{"formula": "magnesium- and vanadium-codoped wurtzite AlN, with 25% and 12.5% of cation sites occupied, respectively", "case": "zero pressure, single Al30Mg12V6N48 SQS realization, uniform (no nucleation or domain walls) switching through the layered hexagonal structure", "xc": "r²SCAN+rVV10", "remark": "this method missed its lab check; real films switch at far lower fields", "ideal coercive field from the steepest point of the switching energy profile, forward [MV/cm]": 15.5, "intrinsic Ec from the steepest slope of the path (backward) [MV/cm]": 15.3}
{"formula": "La2O3(0001) (hexagonal, hydroxylated, 10.0 OH/nm²)", "case": "Al atom (in C2H5Al; bonded to C, and to 3 O of the surface) of the adsorbed product of the step O-H* + O-AlEt2* → (O)2AlEt* + C2H6 (earlier: AlEt3 monomer binds at O-H and loses Et as C2H6), adsorbed at an areal density of 0.83/nm²", "xc": "HSE06 ΔSCF on r²SCAN+rVV10 geometries", "remark": "not checked against measurements; one of several forms of this termination; the surface is metastable, as it has a lower form; the product may have lower forms; a little less sure, as it converged slowly", "Al 2p3/2 core-level shift (CLS) referenced to Al with 3 bonded C neighbors in the isolated AlEt3 molecule [eV]": -2.83}
{"formula": "uncovered (111) face of aluminum", "case": "W atom (in C5O5W; bonded to 5 C, and to 3 Al of the surface) of the adsorbed product of the step W(CO)6 → W(CO)5* + CO*, adsorbed at an areal density of 0.91/nm²", "xc": "r²SCAN ΔSCF on r²SCAN+rVV10 geometries", "remark": "its lab check passed, but had no case like this; its calibration, in a metal, may not carry over; the product may have lower forms; less sure for a transition metal in a compound", "W 4f7/2 binding energy (referenced to the Fermi level, calibrated to one measured line) [eV]": 31.73}
{"formula": "O-deficient site (V_O) with added N close to the a-Al2O3/a-InGaZnO4 interface", "case": "6.4 Å into the a-InGaZnO4 from interface 1", "xc": "HISS", "remark": "one site in one model; the defect moves or rebonds away from this site; a lower structure may be missing; the passivant doesn't stay bonded at the defect; includes a wider rearrangement of the stack; an unsure charge correction; its depth differs with its charge; not checked against measurements", "energy gain on capture of a free N atom (positive if bound), Fermi level at the a-InGaZnO4 valence band maximum [eV]": 8.78}
{"formula": "Hf at the coincidence interface of Rh(111) with Ti-terminated TiN(111)", "case": "one solute atom per 1.00 nm², matched at 16:13 surface cells, rotated by 13.9°, TiN strained by -0.4% and -0.4%", "xc": "DFT-r2SCAN", "remark": "not checked against measurements; an idealized interface, with no sites tried inside the TiN; the conductor would break within itself first", "solute segregation energy to the free Rh fracture surface relative to a substitutional site in bulk Rh (negative if bound) [eV]": -0.30}
{"formula": "NbC (niobium carbide)", "sg": "Fm-3m, No. 225", "case": "substitutional nickel on the carbon site (Ni(C))", "xc": "DFT-r2SCAN", "remark": "not checked against measurements", "dissolution energy of Ni with bulk Ni and diamond as reference states [eV]": 1.97}
{"formula": "VN (vanadium nitride)", "sg": "P-6m2, No. 187", "case": "vacancy-mediated migration of osmium, on the V sublattice, in a pair with one V vacancy", "xc": "RPBE on r²SCAN geometries", "remark": "the same calculation in r2SCAN missed its lab check", "diffusion activation energy at constant vacancy concentration [eV]": 2.24}
{"formula": "alpha-quartz silica", "case": "complex of substitutional zirconium on the silicon site and substitutional sulfur on the oxygen site (Zr(Si)–S(O)), charge +3, spin 1/2, about C1 symmetry, nucleus: O with 1 S at 1.58 Å and 1 Si at 1.74 Å, 1.58 Å from the atom with the most spin", "xc": "DFT-HSE06", "a_iso(¹⁷O) [MHz]": -20.8, "anisotropic ¹⁷O hyperfine coupling constant b (A∥ = a + 2b) [MHz]": -30.8, "oxygen-17 quadrupole coupling constant (QCC) [MHz]": -9.68, "quadrupole asymmetry parameter": 0.20, "site spin magnetisation (Voronoi-cell integration) [electrons]": 0.168, "Ns↑ − Ns↓ in the atom's PAW sphere [electrons]": 0.004}
{"formula": "4H-silicon carbide", "case": "complex of substitutional magnesium on the silicon site and substitutional boron on the carbon site (Mg(Si)–B(C)), most favourable atomic arrangement for each defect charge", "xc": "DFT-HSE06", "remark": "not checked against measurements", "change in defect formation energy at -1.5% volumetric strain under hydrostatic deformation, charge state -1, Fermi level at the VBM [meV]": 251, "change in defect formation energy at +1.5% volumetric strain under hydrostatic deformation, charge state -1, Fermi level at the VBM [meV]": -250, "change in defect formation energy at -2% biaxial strain in the (001) plane for charge state -1, with the Fermi level at the VBM [meV]": 380, "change in defect formation energy at +2% biaxial strain in the (001) plane for charge state -1, with the Fermi level at the VBM [meV]": -636, "strain-induced shift in formation energy for the lowest-energy defect orientation, uniaxial stress along [100], -1% strain, q = -1, EF = E_VBM [meV]": -20, "strain-induced shift in formation energy for the lowest-energy defect orientation, uniaxial stress along [100], +1% strain, q = -1, EF = E_VBM [meV]": -212}
{"formula": "alpha-alumina", "sg": "R-3c, No. 167", "case": "substitutional osmium on the aluminum site (Os(Al)), charge -2, spin 1/2, about C1 symmetry, nucleus: O with 3 Al at 1.74 to 1.89 Å and 1 Os at 2.39 Å, 2.39 Å from the atom with the most spin", "xc": "r²SCAN on HSE06 geometries", "remark": "this charge is never the stable one", "oxygen-17 quadrupole coupling constant (QCC) [MHz]": 1.97, "site spin magnetisation (Voronoi-cell integration) [electrons]": 0.149}
{"formula": "HCO(ads) → CH(ads) + O(ads) on Al/Cu-terminated θ-CuAl2(101)", "xc": "optB88-vdW//rev-vdW-DF2", "remark": "the same calculation in rev-vdW-DF2 missed its lab check; the surface itself rearranges", "transition-state energy relative to the adsorbed reactant [eV]": 0.07}
{"formula": "monoclinic hafnium oxide", "case": "complex of substitutional niobium on the hafnium site and substitutional calcium on the hafnium site (Nb(Hf)–Ca(Hf)), charge -2, spin 1/2, about C1 symmetry, nucleus: Hf with 7 O at 2.05 to 2.24 Å, 3.41 Å from the atom with the most spin", "xc": "r²SCAN on HSE06 geometries", "site spin magnetisation (Voronoi-cell integration) [electrons]": 0.007}
{"formula": "SiH3N(CH3)2* scission to SiH2N(CH3)2* + H* over Ni-terminated δ-phase Ni2Si (100) (lattice axes b < a < c) carrying 2.9 preadsorbed CH2CHCH2 per nm²", "case": "simulation cell of 1.05 nm² in the surface plane", "xc": "rev-vdW-DF2", "remark": "this method missed its lab check on clean surfaces' barriers; the layer rearranges into a higher form than its reference, and a lower one may exist; it may split as it lands; the top lies below the separated reactants or products", "transition-state energy relative to the adsorbed reactant [eV]": -0.07}
{"formula": "reaction AlH2(N(CH3)3)* → AlH2* + N(CH3)3* on Al-terminated D023-ZrAl3(110)", "xc": "rev-vdW-DF2", "remark": "this method puts whole depositions too far uphill", "ΔE_rxn (species adsorbed separately) [eV]": 0.06}
{"formula": "CdTe", "sg": "F-43m", "case": "in compression along [110], other stresses relaxed", "xc": "RPBE", "true stress in compression at 0.8% strain [GPa]": 0.29, "true stress in compression at 2% strain [GPa]": 0.73, "true stress in compression at 4% strain [GPa]": 1.52, "true stress in compression at 6% strain [GPa]": 2.34, "true stress in compression at 8% strain [GPa]": 3.20, "true stress in compression at 10% strain [GPa]": 4.11}
{"formula": "amorphous InGaZnO_x (In/Ga/Zn molar ratio 1/4/1)", "case": "O atom (bonded to 2 In and 1 Ga; 3.35 Å from the defect) at an O vacancy with one H 2.0 Å away (charge -1; as H on metal; the missing O was bonded to 1 In and 2 Ga; the metals nearest to the vacant site are Ga at 1.5 Å, In at 1.6 Å, Ga at 2.3 Å, Ga at 3.3 Å and Zn at 3.6 Å)", "xc": "DFT-r2SCAN", "remark": "such values missed their lab check; a learned potential made the glass; metals trap two of the electrons, and in HSE06 such forms are almost never as stable as charge +1", "oxygen-17 quadrupolar coupling C_Q [MHz]": 5.67, "η (EFG)": 0.60}
{"formula": "post-reactive complex in the gas-phase reaction of ScCl3 with HBr to give ScBrCl2 and HCl", "case": "calculated as a singlet", "xc": "ωB97X-D3(BJ)", "r(Sc–Cl) of the scissile bond [Å]": 2.63, "Mayer bond order of the Sc–Cl bond broken in the reaction": 0.38, "r(H–Br) of the scissile bond [Å]": 2.74, "Mayer bond order of the H–Br bond broken in the reaction": 0.03, "Sc–Br distance (bond formed in the reaction) [Å]": 2.46, "Sc-Br MBO (bond formed on reaction)": 0.98}
{"formula": "amorphous InGaZnO_x (In/Ga/Zn molar ratio 3/1/1)", "case": "O atom (bonded to 2 In and 1 Zn; 2.78 Å from the defect) at an O vacancy holding two H (charge 0; as two H on metals; the missing O was bonded to 1 In and 2 Ga; nearest metals Ga at 2.0 Å, Ga at 2.2 Å, In at 2.7 Å, In at 3.4 Å and In at 3.6 Å)", "xc": "HSE06 on r²SCAN geometries", "remark": "such values missed their lab check; a learned potential made the glass", "oxygen-17 quadrupolar coupling C_Q [MHz]": 5.89}
{"formula": "In-Zn-O in the amorphous phase (In:Zn at. ratio 1:5)", "case": "Zn atom (bonded to 4 O; 3.78 Å from the defect) at an O vacancy (charge +2; the missing O was bonded to 1 In and 3 Zn; nearest metals Zn at 1.7 Å, Zn at 1.9 Å, Zn at 2.5 Å, In at 2.7 Å and Zn at 3.3 Å)", "xc": "HSE06 on r²SCAN geometries", "remark": "such values missed their lab check; a learned potential made the glass; includes a lasting rearrangement of the glass", "⁶⁷Zn quadrupolar coupling constant C_Q [MHz]": -11.7}
{"formula": "wurtzite gallium nitride", "sg": "P6_3mc, No. 186", "case": "complex of hydrogen in an interstitial position and substitutional lithium on the gallium site (H(i)–Li(Ga)), charge 0, spin 1/2, about Cs symmetry, nucleus: N with 4 Ga at 1.94 to 1.96 Å, 3.0 Å from the atom with the most spin, mean of 2 alike", "xc": "DFT-HSE06", "¹⁴N A-tensor eigenvalue of smallest magnitude [MHz]": 0.92, "¹⁴N HFC principal value Aii (second largest in magnitude) [MHz]": 0.93, "principal ¹⁴N hyperfine coupling constant of largest magnitude [MHz]": 9.37, "core polarisation term of the ¹⁴N isotropic HFCC [MHz]": -2.74}
{"formula": "the reaction SiH2Cl2* → SiH2Cl* + Cl* on Ru/Si-terminated CsCl-type RuSi(110) precovered with 7.2 Cl per nm²", "case": "0.97 nm² cell", "xc": "harmonic transition-state theory on RPBE//rev-vdW-DF2", "remark": "the saddle has no imaginary mode on a rigid slab; the surface itself rearranges; the layer rearranges into a higher form than its reference, and a lower one may exist; the saddle is mainly another motion than the bond's breaking", "log10 of the site-normalized backward rate constant in s⁻¹ at unit coverages, 300 °C": 6.4, "log10 of the probability of reaction per impinging gas molecule at 300 °C, provided the layer does not block it": -20.9}
{"formula": "amorphous InGaZnO_x (In/Ga/Zn molar ratio 4/1/1)", "case": "O atom (bonded to 4 In; 3.34 Å from the defect) at interstitial H (charge -1; as H on metal; nearest metals Zn at 1.7 Å, In at 1.8 Å, Ga at 2.8 Å, In at 3.3 Å and In at 3.4 Å)", "xc": "HSE06 on r²SCAN geometries", "remark": "such values missed their lab check; a learned potential made the glass; usually not the lowest form at this charge", "oxygen-17 quadrupolar coupling C_Q [MHz]": -3.53}
{"formula": "dissociation step H2(a) → 2 H(a) over Mo(321) with an adlayer of 3.0 (CH3)3CN per nm²", "case": "simulation cell of 1.67 nm² in the surface plane", "xc": "r²SCAN+rVV10//rev-vdW-DF2", "remark": "not checked against measurements; the layer rearranges into a higher form than its reference, and a lower one may exist; an adsorbed state may be short-lived; it may split as it lands; the layer has a lower arrangement that the search missed; the search may have missed a lower arrangement of the layer", "ΔE_rxn (species adsorbed separately) [eV]": -1.69}
{"formula": "aqueous cleavage of the Zn-O bond of Zn(OH)(H2O)2-OZn(OH)(H2O)2 (a cluster model of an oxide of In, Ga, Zn or Sn, such as IGZO or ITO) by water (helped by NH3)", "case": "3 extra explicit H2O, [etchant] = 1 M, hydrolysis pathway", "xc": "ωB97M-V/C-PCM//B3LYP-D4", "remark": "this method missed its lab check; includes the metal's uptake of water; the metal may hold too few waters; forms with a further bridge, which can be much lower, were left out", "ΔG(separated reactants → TS) at 25 °C for Zn–O rupture [kJ/mol]": 5.8}
{"formula": "the gas-phase dissociative ionization e⁻ + SeH(SMe) → SeH + SMe⁺ (rearranged) + 2 e⁻", "xc": "PBE0-D3(BJ)//ωB97X-D3(BJ)", "remark": "not checked against measurements", "thermodynamic threshold (T = 0 K) [eV]": 10.37}
{"formula": "gaseous GeH2(NH3)", "case": "name: amminedihydridogermanium", "xc": "binary-encounter-Bethe (BEB) theory on Hartree-Fock orbitals with an ωB97M-V threshold", "remark": "this method missed its lab check", "maximum total ionisation cross section by electron impact [Å²]": 8.33}
{"formula": "amorphous-phase GeS2", "case": "reaction S-S + H2O → S-OH + H-S of one molecule with one S-S bond, arithmetic mean across 3 typical bonds", "xc": "r²SCAN+rVV10", "remark": "this method missed its lab check on reaction energies; a learned potential made the glass; many such bonds gave no path", "reaction energy relative to the gas-phase molecule and the pristine glass (negative = exothermic) [eV]": 0.66}
{"formula": "amorphous InGaZnO_x (In/Ga/Zn molar ratio 5/1/3)", "case": "O atom (of a hydroxyl; neighbours Ga at 1.97 Å (which has 4 O), In at 2.16 Å (5 O), Zn at 2.35 Å (5 O); H at 0.994 Å; 0.99 Å from the defect) at interstitial H (charge +1; as a hydroxyl; nearest metals Ga at 2.3 Å, In at 2.5 Å, Ga at 2.8 Å, In at 2.9 Å and Zn at 3.0 Å), convolved with a 1 eV broadening function, energies calibrated on the observed peak of ZnO", "xc": "LAK with a full core hole on r²SCAN geometries", "remark": "such values missed their lab check; a learned potential made the glass; includes a lasting rearrangement of the glass", "E_onset (O K-edge, σ = 0.25 Mb) [eV]": 533.86, "intensity-weighted mean energy of the O K-edge absorption (528–548 eV) [eV]": 539.38, "O K-edge NEXAFS peak position (1st of 2) [eV]": 536.8, "O K-edge absorption peak energy (2nd of 2 peaks) [eV]": 539.7}
{"formula": "wurtzite AlN with Ca on 8.33% of the cation sites and Ti on 8.33% of the cation sites", "case": "(0001) film at +1% biaxial strain, one quasi-random Al40Ca4Ti4N48 cell, lowest unconstrained path found for polarization reversal in 48 formula units", "xc": "HSE06 on r²SCAN+rVV10 geometries", "calculated VBM–CBM gap (at the transition state) [eV]": 3.06}
{"formula": "wurtzite aluminum nitride", "sg": "P6_3mc, No. 186", "case": "complex of hydrogen in an interstitial position and substitutional titanium on the aluminum site (H(i)–Ti(Al)), charge +1, spin 1/2, about Cs symmetry, nucleus: Al with 4 N at 1.87 to 1.89 Å, 3.16 Å from the atom with the most spin, mean of 2 alike", "xc": "r²SCAN on HSE06 geometries", "remark": "this charge is never the stable one", "quadrupole coupling constant CQ(²⁷Al) [MHz]": -2.22, "site spin magnetisation (Voronoi-cell integration) [electrons]": 0.004}
{"formula": "Ru (ruthenium)", "sg": "P6_3/mmc, No. 194", "case": "S bound to a monovacancy, vacancies in thermal equilibrium, H2S and H2 partial pressures of 1 bar each, neglecting compound formation", "xc": "DFT-r2SCAN", "remark": "not checked against measurements", "log₁₀ solubility of S (S/host atomic ratio) at 100 °C": -28.8, "log₁₀ solubility of S (S/host atomic ratio) at 400 °C": -16.4, "log₁₀ solubility of S (S/host atomic ratio) at 800 °C": -10.6}
{"formula": "the third transition state in the aqueous cleavage of the Si-N bond of Si(OH)3-NHSiH3 (a cluster model of silicon nitride) by HF2⁻", "case": "1 further explicit water, etchant at 1 mol/L, associative path; at this point: Si-N breaks", "xc": "B3LYP-D4/C-PCM", "length of the Si–N bond to the leaving group [Å]": 2.355, "absolute value of the imaginary frequency [cm-1]": 175}